At the r2SCAN meta-GGA level, quartz-type BPO4 shows a rms displacement along one axis at 298 K (B) of 0.065 Å, a rms displacement along one axis at 298 K (P) of 0.056 Å and a rms displacement along one axis at 298 K (O) of 0.079 Å.
At the r²SCAN+rVV10 level, Mg5Te4S in I-4m2 shows a rms displacement along one axis at 298 K (Mg) of 0.141 Å, a rms displacement along one axis at 298 K (Te) of 0.132 Å and a rms displacement along one axis at 298 K (S) of 0.122 Å.
At the r2SCAN meta-GGA level, Y2P4O13 in C2221 shows a rms displacement along one axis at 298 K (Y) of 0.075 Å, a rms displacement along one axis at 298 K (P) of 0.077 Å and a rms displacement along one axis at 298 K (O) of 0.111 Å.
At the r2SCAN meta-GGA level, LiHSeO3 in P212121, no. 19 shows a rms displacement along one axis at 298 K (Li) of 0.138 Å, a rms displacement along one axis at 298 K (H) of 0.177 Å, a rms displacement along one axis at 298 K (Se) of 0.120 Å and a rms displacement along one axis at 298 K (O) of 0.149 Å.
At the r2SCAN meta-GGA level, NaAlP2S6 in Fdd2 shows a rms displacement along one axis at 298 K (Na) of 0.163 Å, a rms displacement along one axis at 298 K (Al) of 0.111 Å, a rms displacement along one axis at 298 K (P) of 0.106 Å and a rms displacement along one axis at 298 K (S) of 0.122 Å.
At the r2SCAN meta-GGA level, Ag3GeF7 in Cm shows a rms displacement along one axis at 298 K (Ag) of 0.175 Å, a rms displacement along one axis at 298 K (Ge) of 0.128 Å and a rms displacement along one axis at 298 K (F) of 0.184 Å.
At the r²SCAN+rVV10 level, Zn4MnTe5 in I-4 shows a rms displacement along one axis at 298 K (Zn) of 0.126 Å, a rms displacement along one axis at 298 K (Mn) of 0.125 Å and a rms displacement along one axis at 298 K (Te) of 0.109 Å.
According to r2SCAN meta-GGA, CoGa2S4 in I-4, no. 82 has a rms displacement along one axis at 298 K (Co) of 0.094 Å, a rms displacement along one axis at 298 K (Ga) of 0.094 Å and a rms displacement along one axis at 298 K (S) of 0.094 Å.
At the r2SCAN meta-GGA level, Zn4MnSe4S in Imm2 shows a rms displacement along one axis at 298 K (Zn) of 0.115 Å, a rms displacement along one axis at 298 K (Mn) of 0.114 Å, a rms displacement along one axis at 298 K (Se) of 0.100 Å and a rms displacement along one axis at 298 K (S) of 0.103 Å.
At the r²SCAN+rVV10 level, Mg4Se3S in R3m, no. 160 shows a rms displacement along one axis at 298 K (Mg) of 0.122 Å, a rms displacement along one axis at 298 K (Se) of 0.116 Å and a rms displacement along one axis at 298 K (S) of 0.110 Å.
At the r2SCAN meta-GGA level, Cu2ZnGeTeS3 in Cm, no. 8 shows a rms displacement along one axis at 298 K (Cu) of 0.122 Å, a rms displacement along one axis at 298 K (Zn) of 0.110 Å, a rms displacement along one axis at 298 K (Ge) of 0.087 Å, a rms displacement along one axis at 298 K (Te) of 0.093 Å and a rms displacement along one axis at 298 K (S) of 0.093 Å.
According to r2SCAN meta-GGA, V4MoS8 in P63/mmc, no. 194 has a rms displacement along one axis at 298 K (V) of 0.064 Å, a rms displacement along one axis at 298 K (Mo) of 0.066 Å and a rms displacement along one axis at 298 K (S) of 0.071 Å.
According to r2SCAN meta-GGA, Zn(OH)2 in P212121 has a rms displacement along one axis at 298 K (Zn) of 0.112 Å, a rms displacement along one axis at 298 K (O) of 0.117 Å and a rms displacement along one axis at 298 K (H) of 0.159 Å.
At the r²SCAN+rVV10 level, zinc-blende MnTe shows a rms displacement along one axis at 298 K (Mn) of 0.153 Å and a rms displacement along one axis at 298 K (Te) of 0.143 Å.
At the r²SCAN+rVV10 level, BiSnBS4 in P21 shows a rms displacement along one axis at 298 K (Bi) of 0.125 Å, a rms displacement along one axis at 298 K (Sn) of 0.140 Å, a rms displacement along one axis at 298 K (B) of 0.117 Å and a rms displacement along one axis at 298 K (S) of 0.131 Å.
According to r2SCAN meta-GGA, GePN3 in P21, no. 4 has a rms displacement along one axis at 298 K (Ge) of 0.056 Å, a rms displacement along one axis at 298 K (P) of 0.053 Å and a rms displacement along one axis at 298 K (N) of 0.071 Å.